Relaxed structures from a DFT study of one Hf atom on free-standing monolayer 1H-MoS2 with Re in place of one Mo

They can include metastable forms and reference structures, such as a clean host or a free molecule. Learned potentials proposed many of the starting structures, and made any amorphous part.

A slab (HfMo26ReS54, net moment 3 μB), relaxed in r2SCAN+rVV10:
82
Lattice="14.2758 8.2421 0 -14.2758 8.2421 0 0 0 17" pbc="T T F"
S -3.181 1.836 6.173
S -0.001 1.806 6.232
S 3.179 1.836 6.174
S -7.942 4.585 6.164
S -4.763 4.579 6.163
S -1.587 4.569 6.171
S 1.584 4.569 6.171
S 4.761 4.578 6.163
S 7.94 4.585 6.165
S -12.714 7.34 6.233
S -9.528 7.331 6.171
S -6.349 7.328 6.159
S -3.174 7.323 6.158
S -0.001 7.315 6.164
S 3.171 7.323 6.158
S 6.346 7.328 6.159
S 9.525 7.331 6.171
S 12.711 7.34 6.234
S -7.931 10.077 6.163
S -4.757 10.075 6.159
S -1.585 10.071 6.163
S 1.583 10.071 6.163
S 4.755 10.075 6.158
S 7.929 10.077 6.163
S -3.165 12.827 6.171
S -0.001 12.813 6.173
S 3.163 12.827 6.171
Re -0.001 0.002 7.728
Mo -4.769 2.753 7.728
Mo -1.619 2.751 7.738
Mo 1.616 2.752 7.738
Mo 4.767 2.752 7.728
Mo -9.523 5.498 7.73
Mo -6.35 5.498 7.717
Mo -3.177 5.497 7.719
Mo -0.001 5.489 7.73
Mo 3.175 5.497 7.719
Mo 6.348 5.498 7.717
Mo 9.521 5.497 7.73
Mo -7.929 8.244 7.719
Mo -4.76 8.242 7.714
Mo -1.588 8.237 7.717
Mo 1.586 8.237 7.717
Mo 4.757 8.242 7.714
Mo 7.926 8.244 7.72
Mo -11.086 8.267 7.739
Mo 11.083 8.267 7.738
Mo -6.341 10.991 7.717
Mo -3.174 10.986 7.72
Mo -0.001 10.978 7.728
Mo 3.172 10.986 7.719
Mo 6.339 10.991 7.717
Mo -1.575 13.707 7.739
Mo 1.572 13.708 7.738
S -3.2 1.847 9.305
S 3.198 1.847 9.305
S -7.933 4.579 9.276
S -4.768 4.589 9.277
S -1.598 4.593 9.286
S 1.596 4.593 9.287
S 4.766 4.588 9.277
S 7.93 4.579 9.276
S -9.501 7.329 9.287
S -6.343 7.328 9.273
S -3.176 7.328 9.273
S -0.001 7.326 9.276
S 3.174 7.329 9.273
S 6.34 7.328 9.273
S 9.499 7.329 9.287
S -7.92 10.076 9.278
S -4.76 10.07 9.273
S -1.591 10.062 9.277
S 1.589 10.062 9.277
S 4.758 10.07 9.273
S 7.918 10.076 9.277
S -3.18 12.805 9.287
S -0.001 12.79 9.305
S 3.178 12.805 9.286
S -0.001 1.91 9.429
S -12.624 7.288 9.428
S 12.621 7.287 9.43
Hf -0.001 0 10.842

A slab (HfMo26ReS54, net moment 1 μB), relaxed in r2SCAN+rVV10:
82
Lattice="14.2758 8.2421 0 -14.2758 8.2421 0 0 0 17" pbc="T T F"
S -3.199 1.892 5.672
S -0.017 1.883 5.686
S 3.152 1.851 5.733
S -1.608 4.605 5.736
S 7.894 4.574 5.727
S -9.534 7.331 5.739
S 6.315 7.336 5.745
S 9.447 7.304 5.654
S 12.71 7.356 5.654
S -7.957 10.078 5.748
S -4.776 10.086 5.746
S -1.607 10.086 5.746
S 7.906 10.089 5.74
S -3.182 12.836 5.702
S -0.026 12.832 5.711
S 3.157 12.817 5.738
S 1.599 15.54 5.675
S -4.791 4.59 5.75
S 1.571 4.587 5.753
S 4.731 4.59 5.75
S -6.367 7.338 5.758
S -3.197 7.341 5.755
S -0.02 7.341 5.758
S 3.149 7.336 5.763
S 1.562 10.083 5.752
S 4.737 10.078 5.756
S 6.325 12.829 5.753
Re 0.028 0.031 7.143
Mo 11.059 8.231 7.125
Mo -1.62 13.813 7.239
Mo -1.608 2.75 7.255
Mo 1.562 2.741 7.294
Mo 4.733 2.755 7.302
Mo -6.369 5.505 7.313
Mo -3.197 5.5 7.304
Mo -0.022 5.5 7.306
Mo 3.15 5.501 7.316
Mo 6.326 5.502 7.298
Mo 9.503 5.503 7.256
Mo -11.14 8.247 7.27
Mo 4.742 8.249 7.314
Mo 7.927 8.246 7.279
Mo -7.962 8.251 7.308
Mo -4.781 8.259 7.311
Mo -1.61 8.258 7.31
Mo 1.563 8.257 7.316
Mo -6.367 10.999 7.297
Mo -3.186 11.023 7.289
Mo -0.03 11.018 7.293
Mo 3.148 10.999 7.307
Mo 6.324 10.996 7.308
Mo 9.493 10.987 7.291
Mo 1.552 13.745 7.27
Mo 4.731 13.745 7.301
S -0.071 1.751 8.823
S 3.146 1.824 8.847
S -1.61 4.563 8.841
S 7.93 4.596 8.838
S 9.594 7.319 8.802
S 11.118 10.002 8.83
S 7.917 10.067 8.85
S 3.13 12.839 8.847
S -3.163 12.908 8.827
S -0.068 12.9 8.828
S 1.472 15.583 8.788
S -4.779 4.574 8.858
S 1.559 4.57 8.859
S 4.745 4.586 8.863
S -9.569 7.338 8.852
S -6.371 7.342 8.867
S -3.196 7.336 8.864
S -0.026 7.335 8.867
S 3.152 7.337 8.871
S 6.352 7.334 8.854
S -7.953 10.085 8.859
S -4.769 10.107 8.856
S -1.611 10.108 8.856
S 1.551 10.103 8.864
S 4.737 10.084 8.867
S 6.315 12.831 8.865
Hf 12.654 7.933 9.443
S -1.447 15.035 11.346

A slab (HfMo26ReS54, net moment 1 μB), relaxed in r2SCAN+rVV10:
82
Lattice="14.2758 8.2421 0 -14.2758 8.2421 0 0 0 17" pbc="T T F"
S -3.173 1.862 5.734
S -0.004 1.893 5.687
S 3.178 1.903 5.675
S -7.916 4.586 5.729
S 1.587 4.616 5.737
S -9.468 7.316 5.656
S -6.337 7.348 5.746
S 9.512 7.342 5.741
S 12.655 7.309 5.676
S -12.731 7.367 5.655
S -7.928 10.101 5.742
S 1.585 10.098 5.747
S 4.755 10.098 5.747
S 7.935 10.09 5.749
S -3.178 12.828 5.739
S 0.005 12.844 5.712
S 3.16 12.848 5.703
S -4.753 4.602 5.751
S -1.592 4.598 5.754
S 4.769 4.601 5.752
S 7.93 4.599 5.755
S -3.171 7.348 5.763
S 6.346 7.349 5.759
S -0.002 7.352 5.759
S 3.175 7.352 5.756
S -4.759 10.089 5.757
S -1.583 10.095 5.753
Re -0.049 0.041 7.143
Mo -11.08 8.242 7.127
Mo 1.597 13.824 7.24
Mo -4.755 2.766 7.304
Mo -1.584 2.752 7.295
Mo 1.587 2.761 7.256
Mo 4.761 2.756 7.293
Mo -9.525 5.515 7.257
Mo -6.348 5.514 7.299
Mo -3.172 5.512 7.316
Mo 0.001 5.511 7.307
Mo 3.175 5.511 7.305
Mo 6.347 5.516 7.315
Mo 9.523 5.514 7.302
Mo -7.948 8.258 7.28
Mo -4.763 8.26 7.315
Mo -1.584 8.268 7.317
Mo 1.588 8.269 7.31
Mo 4.759 8.271 7.312
Mo 7.94 8.262 7.309
Mo 11.119 8.258 7.272
Mo -6.346 11.008 7.31
Mo -3.169 11.01 7.308
Mo 0.008 11.029 7.294
Mo 3.164 11.035 7.29
Mo 6.345 11.011 7.298
Mo -1.574 13.756 7.271
S -3.168 1.835 8.848
S 0.048 1.762 8.822
S -7.951 4.607 8.839
S 1.588 4.574 8.842
S -9.614 7.331 8.803
S -11.14 10.014 8.832
S -3.151 12.851 8.848
S 0.046 12.911 8.829
S 3.141 12.919 8.828
S -1.494 15.594 8.79
S -4.766 4.597 8.864
S -1.581 4.581 8.86
S 4.758 4.586 8.859
S 7.939 4.6 8.866
S -6.373 7.345 8.856
S -3.174 7.348 8.872
S 0.004 7.347 8.868
S 3.174 7.348 8.865
S 9.547 7.349 8.853
S 6.349 7.354 8.868
S -7.938 10.078 8.851
S -4.758 10.095 8.868
S -1.573 10.115 8.865
S 1.589 10.119 8.857
S 4.747 10.119 8.857
S 7.931 10.097 8.86
Hf -12.679 7.948 9.445
S 1.435 15.041 11.345

A slab (HfMo26ReS54, net moment 1 μB), relaxed in r2SCAN+rVV10:
82
Lattice="14.2758 8.2421 0 -14.2758 8.2421 0 0 0 17" pbc="T T F"
S -0.003 1.87 5.679
S -1.603 4.574 5.744
S 1.577 4.58 5.742
S -9.547 7.323 5.706
S 12.634 7.298 5.69
S -11.121 10.058 5.715
S -7.953 10.062 5.75
S 1.564 10.056 5.744
S 4.744 10.055 5.749
S 11.076 10.059 5.737
S -3.205 12.801 5.74
S -0.06 12.779 5.676
S 3.205 12.783 5.659
S 6.346 12.804 5.732
S 1.53 15.583 5.658
S -4.771 4.566 5.752
S 4.741 4.565 5.756
S 7.907 4.567 5.762
S -6.368 7.317 5.75
S -3.193 7.313 5.762
S -0.018 7.316 5.758
S 3.159 7.318 5.76
S 6.327 7.314 5.767
S 9.497 7.321 5.757
S -4.78 10.057 5.759
S -1.601 10.052 5.754
S 7.914 10.057 5.754
Re 14.216 8.264 7.146
Mo 1.596 13.715 7.129
Mo -11.174 8.189 7.243
Mo -1.593 2.724 7.275
Mo 1.575 2.726 7.274
Mo -6.363 5.483 7.302
Mo -3.186 5.476 7.312
Mo -0.015 5.479 7.305
Mo 3.155 5.481 7.311
Mo 6.323 5.48 7.32
Mo 9.502 5.485 7.309
Mo -7.975 8.226 7.293
Mo -4.784 8.226 7.315
Mo -1.604 8.228 7.318
Mo 1.569 8.233 7.313
Mo 4.74 8.236 7.318
Mo 7.916 8.232 7.319
Mo 11.1 8.237 7.298
Mo -9.548 10.962 7.297
Mo -6.368 10.974 7.313
Mo -3.186 10.978 7.307
Mo -0.008 10.982 7.296
Mo 3.15 10.995 7.283
Mo 6.326 10.982 7.302
Mo 9.502 10.976 7.307
Mo -1.598 13.728 7.259
Mo 4.736 13.733 7.26
S 0.024 1.738 8.793
S -9.619 7.304 8.831
S -11.159 9.989 8.832
S -3.168 12.821 8.845
S 6.309 12.824 8.842
S 0.032 12.881 8.833
S 3.118 12.902 8.806
S -1.502 15.561 8.824
S -1.591 4.54 8.856
S 1.571 4.545 8.851
S 4.729 4.546 8.868
S -4.779 4.566 8.864
S -6.39 7.313 8.86
S -3.195 7.308 8.871
S -0.015 7.308 8.869
S 3.154 7.314 8.871
S 6.325 7.316 8.875
S 9.518 7.32 8.863
S -7.97 10.048 8.859
S -4.777 10.061 8.868
S -1.593 10.07 8.862
S 1.578 10.077 8.854
S 4.727 10.088 8.859
S 7.911 10.07 8.867
S 11.102 10.067 8.851
S -6.361 12.806 8.871
Hf 1.054 15.246 9.447
S -12.298 7.717 11.342

A slab (HfMo26ReS54, net moment 1 μB), relaxed in r2SCAN+rVV10:
82
Lattice="14.2758 8.2421 0 -14.2758 8.2421 0 0 0 17" pbc="T T F"
S -7.878 4.55 6.519
S -12.477 7.227 6.479
S -9.359 7.288 6.456
S -6.225 7.319 6.51
S 6.268 7.323 6.543
S -7.9 10.109 6.504
S 3.15 1.872 6.557
S -4.695 4.57 6.595
S 4.697 4.602 6.559
S 7.919 4.605 6.572
S -3.089 7.329 6.629
S 3.081 7.325 6.618
S 9.498 7.334 6.638
S -4.699 10.099 6.589
S 4.705 10.064 6.577
S 7.919 10.074 6.566
S 3.177 12.784 6.597
S -0.07 1.775 6.748
S -1.579 4.521 6.69
S 1.529 4.532 6.663
S -0.015 7.312 6.687
S 11.08 10.044 6.696
S -1.531 10.139 6.723
S 1.499 10.122 6.697
S -3.164 12.873 6.707
S -0.073 12.958 6.842
S 12.825 7.429 7.08
Mo -10.896 8.216 8.018
Mo -7.821 8.246 8.029
Mo 4.774 2.755 8.084
Mo -9.433 5.475 8.074
Mo -6.308 5.498 8.092
Mo 6.29 5.496 8.109
Mo -4.713 8.244 8.128
Mo 4.705 8.23 8.131
Mo 7.825 8.235 8.116
Mo -6.347 10.995 8.1
Mo 6.329 10.985 8.104
Mo 1.553 2.714 8.232
Mo -3.151 5.5 8.201
Mo -0.01 5.464 8.248
Mo 3.132 5.482 8.173
Mo 9.439 5.493 8.202
Re -13.713 8.229 8.174
Mo -1.572 8.261 8.239
Mo 1.557 8.254 8.226
Mo -3.193 11.001 8.225
Mo 3.169 10.983 8.178
Mo 9.469 11.001 8.175
Mo 1.742 13.8 8.212
Mo -1.695 2.733 8.296
Mo 10.911 8.291 8.317
Mo 0.001 11.071 8.321
Mo -1.776 13.728 8.431
S -7.888 4.577 9.646
S -9.314 7.322 9.593
S -6.306 7.328 9.642
S -7.914 10.056 9.621
S -4.792 4.607 9.71
S 4.746 4.553 9.676
S 7.832 4.551 9.689
S -3.184 7.34 9.748
S 3.162 7.314 9.732
S 6.261 7.309 9.677
S -11.009 10.049 9.657
S -4.811 10.05 9.702
S 4.768 10.058 9.69
S 7.851 10.069 9.684
S 3.309 12.806 9.712
S 1.593 4.54 9.78
S -1.612 4.585 9.816
S -12.124 7.313 9.751
S -0.003 7.32 9.794
S 9.244 7.326 9.753
S -1.606 10.098 9.81
S 1.611 10.094 9.794
S 10.96 10.131 9.822
S -0.063 1.638 9.855
S -3.376 12.731 9.861
S 0.041 13.032 9.954
S 11.935 7.193 10.218
Hf -0.081 15.572 10.544

A slab (HfMo26ReS54, net moment 1 μB), relaxed in r2SCAN+rVV10:
82
Lattice="14.2758 8.2421 0 -14.2758 8.2421 0 0 0 17" pbc="T T F"
S 1.556 4.874 6.829
S -9.268 7.136 6.828
S -1.93 15.36 6.771
S -4.736 4.533 6.94
S -1.598 4.582 6.949
S 4.716 4.577 6.947
S -6.267 7.258 6.932
S -3.164 7.308 6.934
S 6.279 7.299 6.933
S 9.372 7.255 6.929
S -0.043 7.422 6.93
S 3.161 7.412 6.933
S -7.945 10.023 6.947
S -4.805 10.014 6.933
S 7.924 10.014 6.938
S -1.632 10.081 6.937
S 1.567 10.1 6.94
S 4.756 10.074 6.934
S -3.297 12.715 6.929
S 6.415 12.719 6.93
S -6.419 12.768 6.941
S 3.179 12.793 6.948
S 0.017 1.873 6.966
S -12.637 7.304 6.965
S 11.063 10.024 6.951
S -11.111 10.059 6.963
S -0.054 12.795 6.951
Mo -1.652 2.747 8.5
Mo 1.554 3.313 8.5
Mo -6.305 5.43 8.5
Mo -3.169 5.486 8.5
Mo 6.286 5.476 8.5
Mo -0.034 5.626 8.5
Mo 3.154 5.607 8.5
Mo -10.62 7.915 8.499
Mo -7.834 8.154 8.499
Mo -4.738 8.196 8.5
Mo 7.848 8.186 8.5
Mo 10.91 8.172 8.5
Mo -1.62 8.274 8.5
Mo 1.56 8.293 8.5
Mo 4.738 8.267 8.5
Re -12.655 9.167 8.5
Mo -6.381 10.932 8.5
Mo -3.253 10.93 8.5
Mo 6.365 10.929 8.5
Mo 9.503 10.943 8.5
Mo -9.501 10.988 8.5
Mo -0.038 10.985 8.5
Mo 3.176 10.981 8.5
Mo -1.735 13.589 8.5
Mo 4.865 13.626 8.5
Mo -4.852 13.672 8.5
Mo 1.562 13.664 8.5
Hf -0.52 16.172 8.5
S 0.017 1.873 10.034
S -12.636 7.304 10.034
S 11.063 10.024 10.049
S -11.112 10.061 10.036
S -0.054 12.795 10.049
S -4.736 4.533 10.059
S -1.598 4.583 10.051
S 4.717 4.577 10.052
S -6.267 7.258 10.067
S -3.164 7.308 10.065
S 6.279 7.299 10.067
S 9.372 7.255 10.071
S -0.044 7.422 10.07
S 3.161 7.412 10.067
S -7.945 10.022 10.052
S -4.806 10.014 10.066
S 7.924 10.014 10.062
S -1.632 10.081 10.062
S 1.567 10.1 10.059
S 4.756 10.074 10.066
S -3.297 12.715 10.071
S 6.415 12.719 10.07
S -6.419 12.767 10.058
S 3.179 12.793 10.051
S 1.555 4.874 10.171
S -9.268 7.136 10.171
S -1.93 15.36 10.229

A slab (HfMo26ReS54, net moment 1 μB), relaxed in r2SCAN+rVV10:
82
Lattice="14.2758 8.2421 0 -14.2758 8.2421 0 0 0 17" pbc="T T F"
S 1.535 4.895 6.81
S -9.255 7.133 6.84
S 12.353 7.138 6.775
S -4.744 4.54 6.94
S 7.85 4.536 6.943
S -1.616 4.609 6.948
S -6.258 7.261 6.93
S -3.168 7.327 6.934
S 6.267 7.299 6.935
S 9.368 7.267 6.929
S 3.151 7.409 6.939
S -0.055 7.451 6.925
S -11.014 9.921 6.949
S -7.926 10.017 6.949
S -4.801 10.03 6.933
S 7.914 10.018 6.938
S -1.633 10.106 6.937
S 1.563 10.113 6.941
S 4.746 10.078 6.935
S -3.297 12.737 6.931
S 6.41 12.723 6.932
S -0.052 12.817 6.95
S 3.174 12.806 6.948
S -0.014 1.879 6.959
S 4.699 4.558 6.951
S -12.596 7.336 6.98
S 11.052 10.038 6.95
Re 1.614 0.995 8.499
Mo -1.667 2.768 8.5
Mo 1.445 3.373 8.502
Mo -6.306 5.436 8.5
Mo 9.418 5.445 8.5
Mo -3.183 5.503 8.5
Mo 6.27 5.473 8.5
Mo 3.135 5.594 8.501
Mo -0.061 5.664 8.501
Mo -10.628 7.953 8.5
Hf 13.761 7.971 8.5
Mo -7.819 8.145 8.5
Mo -4.738 8.211 8.5
Mo 7.84 8.19 8.5
Mo 10.908 8.185 8.5
Mo -1.625 8.299 8.5
Mo 1.549 8.305 8.501
Mo 4.728 8.271 8.5
Mo -6.375 10.942 8.5
Mo 6.355 10.932 8.5
Mo -9.494 10.971 8.5
Mo -3.252 10.951 8.5
Mo -0.038 11.005 8.5
Mo 3.169 10.991 8.5
Mo 9.492 10.951 8.5
Mo -1.729 13.611 8.5
Mo 4.859 13.635 8.5
Mo 1.562 13.687 8.5
S -0.014 1.878 10.041
S 4.699 4.558 10.05
S -12.596 7.337 10.019
S -4.744 4.54 10.061
S 7.85 4.536 10.058
S -1.616 4.609 10.053
S -6.258 7.261 10.071
S -3.168 7.327 10.066
S 6.267 7.299 10.066
S 9.368 7.267 10.072
S 3.151 7.409 10.062
S -0.056 7.451 10.076
S -11.016 9.923 10.051
S -7.926 10.017 10.052
S -4.801 10.031 10.068
S 7.914 10.018 10.062
S 11.052 10.037 10.05
S -1.633 10.106 10.063
S 1.563 10.113 10.06
S 4.746 10.078 10.066
S -3.297 12.737 10.069
S 6.41 12.723 10.069
S -0.051 12.817 10.05
S 3.174 12.806 10.052
S 1.535 4.896 10.192
S -9.255 7.133 10.16
S 12.354 7.138 10.224

A slab (HfMo26ReS54, net moment 1 μB), relaxed in r2SCAN+rVV10:
82
Lattice="14.2758 8.2421 0 -14.2758 8.2421 0 0 0 17" pbc="T T F"
S -12.418 7.178 6.361
S -9.306 7.252 6.411
S 3.183 1.884 6.494
S 4.722 4.632 6.532
S -6.215 7.28 6.513
S -7.885 10.095 6.485
S 6.421 12.764 6.536
S -0.075 1.963 6.553
S -4.687 4.517 6.631
S 1.554 4.648 6.578
S 7.926 4.608 6.603
S -3.095 7.317 6.634
S 6.3 7.342 6.576
S 3.104 7.383 6.602
S -4.717 10.072 6.592
S 4.728 10.082 6.597
S 7.953 10.057 6.629
S 3.194 12.776 6.583
S -1.594 4.551 6.681
S -0.016 7.355 6.667
S -1.55 10.14 6.731
S 1.494 10.152 6.699
S 9.553 7.334 6.787
S 11.098 9.951 6.807
S -3.206 12.862 6.764
S -0.14 12.959 6.882
S -1.395 15.658 7.455
Re -13.513 8.501 7.866
Mo 4.779 2.765 8.037
Mo -10.844 8.178 7.95
Mo -7.818 8.225 8.017
Mo 1.574 2.831 8.117
Mo -9.419 5.475 8.068
Mo -6.3 5.474 8.112
Mo 3.144 5.526 8.134
Mo 6.285 5.498 8.122
Mo -4.723 8.218 8.132
Mo 4.713 8.251 8.144
Mo -6.363 10.974 8.106
Mo 6.345 10.982 8.142
Mo -3.151 5.494 8.212
Mo 0.004 5.503 8.21
Mo 7.825 8.235 8.187
Mo -1.576 8.262 8.239
Mo 1.561 8.28 8.215
Mo -3.23 10.953 8.243
Mo 3.172 11.002 8.184
Mo 9.494 10.975 8.247
Mo 1.749 13.795 8.185
Mo -1.647 2.76 8.279
Mo 9.408 5.454 8.28
Mo -0.016 11.068 8.332
Mo 10.926 8.232 8.547
Mo -1.853 13.616 8.565
S -9.33 7.324 9.584
S -6.317 7.313 9.648
S -7.948 10.041 9.602
S -11.031 10.057 9.557
S 0.013 1.76 9.745
S 4.721 4.547 9.65
S 7.777 4.509 9.723
S -7.893 4.583 9.668
S -4.78 4.607 9.746
S 1.616 4.586 9.733
S 3.159 7.333 9.722
S 6.233 7.301 9.71
S -12.215 7.359 9.684
S -4.849 10.002 9.713
S 4.759 10.074 9.711
S 3.304 12.838 9.707
S -1.577 4.608 9.8
S -3.182 7.333 9.754
S 0.007 7.332 9.78
S -1.613 10.077 9.823
S 1.609 10.108 9.798
S 7.854 10.073 9.75
Hf -0.375 15.622 9.832
S -3.246 1.93 9.908
S 9.177 7.284 9.853
S -3.456 12.612 9.932
S 0.089 13.026 9.939
S 11.75 7.031 10.639

A slab (HfMo26ReS54, net moment 1 μB), relaxed in r2SCAN+rVV10:
82
Lattice="14.2758 8.2421 0 -14.2758 8.2421 0 0 0 17" pbc="T T F"
S 1.58 4.61 6.418
S 4.763 4.572 6.413
S -9.49 7.296 6.421
S -6.325 7.302 6.415
S -3.165 7.315 6.439
S -0.008 7.329 6.439
S 3.17 7.346 6.413
S 6.361 7.325 6.431
S -11.117 10.058 6.445
S -7.929 10.069 6.414
S -4.748 10.076 6.431
S 4.76 10.077 6.439
S 6.348 12.803 6.441
S -0.056 1.906 6.506
S -4.75 4.54 6.469
S -1.608 4.564 6.481
S -1.578 10.082 6.472
S 1.565 10.09 6.468
S 7.951 10.066 6.474
S -6.314 12.831 6.452
S 3.154 12.799 6.481
S 1.626 15.473 6.51
S 9.589 7.34 6.562
S 11.109 10.01 6.593
S -0.046 12.844 6.591
S -3.119 12.863 6.561
S -1.414 15.658 6.896
Mo 1.579 2.82 7.996
Mo -6.341 5.485 7.995
Mo -3.182 5.505 8.02
Mo 0 5.512 8.005
Mo 3.182 5.517 7.965
Mo 6.339 5.485 7.982
Mo -11.041 8.189 8
Mo -7.903 8.228 7.967
Mo -4.759 8.233 7.98
Mo -1.589 8.236 8.006
Mo 1.587 8.239 7.993
Mo 4.758 8.237 7.979
Mo 7.906 8.235 8.029
Mo -9.514 10.984 7.975
Mo -6.35 10.978 7.982
Mo -3.187 10.958 8.029
Mo 3.183 10.966 8.02
Mo 6.344 10.98 8.007
Mo 4.777 13.718 8.007
Mo -1.641 2.806 8.106
Re -13.875 8.471 8.052
Mo -0.008 10.963 8.07
Mo 9.499 10.984 8.072
Mo 1.613 13.646 8.106
Mo -4.778 13.718 8.076
Mo 11.055 8.242 8.23
Mo -1.604 13.679 8.229
S 1.621 4.639 9.545
S 4.75 4.572 9.524
S -9.444 7.316 9.548
S -6.335 7.322 9.538
S 3.181 7.326 9.536
S -11.082 10.081 9.543
S -7.936 10.06 9.526
S -7.917 4.57 9.559
S -4.778 4.605 9.584
S -1.599 4.668 9.607
S -3.187 7.339 9.558
S 0.006 7.333 9.558
S 6.305 7.303 9.551
S -4.793 10.039 9.551
S -1.608 10.029 9.592
S 1.605 10.032 9.583
S 4.769 10.044 9.558
S 7.889 10.066 9.593
S -6.397 12.784 9.568
S 3.246 12.755 9.608
S -3.224 1.88 9.692
S 0.005 2.087 9.734
S 9.366 7.298 9.651
S -3.267 12.69 9.651
S 0.022 12.736 9.691
S 1.809 15.433 9.737
S -2.147 15.234 10.18
Hf -0.197 16.368 10.587

A slab (HfMo26ReS54, net moment 1 μB), relaxed in r2SCAN+rVV10:
82
Lattice="14.2758 8.2421 0 -14.2758 8.2421 0 0 0 17" pbc="T T F"
S -0.02 2.349 6.693
S -1.973 15.341 6.726
S 2.032 15.284 6.692
S -3.197 1.849 7.039
S -11.12 10.059 7.046
S 0.007 12.786 7.039
S -4.767 4.588 7.073
S 4.753 4.58 7.064
S -1.636 4.681 7.065
S 1.612 4.683 7.056
S -9.408 7.29 7.056
S -6.324 7.313 7.085
S 3.175 7.344 7.085
S 6.32 7.31 7.081
S 9.425 7.307 7.06
S -3.185 7.351 7.084
S -0.007 7.359 7.073
Hf -14.222 8.266 7.148
S 4.778 10.043 7.084
S -7.929 10.061 7.064
S -4.782 10.054 7.081
S -1.6 10.06 7.07
S 1.593 10.055 7.073
S 7.916 10.062 7.07
S -3.232 12.744 7.06
S 3.241 12.719 7.065
S -6.374 12.8 7.069
S 6.374 12.792 7.074
Mo -1.608 2.813 8.561
Mo 1.554 2.831 8.557
Mo -6.34 5.482 8.642
Mo -3.196 5.529 8.639
Mo -0.006 5.539 8.623
Mo 3.181 5.516 8.634
Mo 6.331 5.478 8.635
Mo -11.041 8.165 8.557
Mo -7.904 8.232 8.634
Mo 1.581 8.246 8.642
Mo 7.898 8.23 8.633
Mo 11.051 8.229 8.558
Mo -1.592 8.251 8.642
Mo 3.194 10.945 8.639
Mo -9.526 10.98 8.6
Mo -6.362 10.979 8.635
Mo -3.195 10.961 8.633
Mo -0.004 10.976 8.613
Mo 6.353 10.973 8.642
Mo 9.507 10.986 8.614
Mo -4.793 13.713 8.618
Mo -1.621 13.693 8.557
Mo 1.639 13.679 8.561
Mo 4.798 13.703 8.623
Mo -4.764 8.241 8.65
Mo 4.759 8.231 8.65
Re -14.24 8.257 9.629
S -11.141 10.047 10.083
S 11.113 10.066 10.116
S 0.003 12.828 10.114
S -4.76 4.563 10.192
S -1.612 4.607 10.163
S 1.59 4.608 10.168
S 4.747 4.55 10.183
S -9.485 7.308 10.168
S -6.34 7.314 10.205
S -3.176 7.341 10.209
S -0.007 7.339 10.201
S 3.167 7.329 10.204
S 6.336 7.303 10.203
S 9.496 7.322 10.158
S -7.958 10.071 10.183
S -4.779 10.071 10.203
S -1.587 10.081 10.19
S 1.575 10.074 10.192
S 4.773 10.055 10.209
S 7.941 10.062 10.19
S -6.359 12.808 10.192
S -3.183 12.798 10.158
S 3.189 12.778 10.164
S 6.357 12.802 10.202
S -0.004 2.127 10.307
S -1.798 15.441 10.264
S 1.846 15.41 10.308
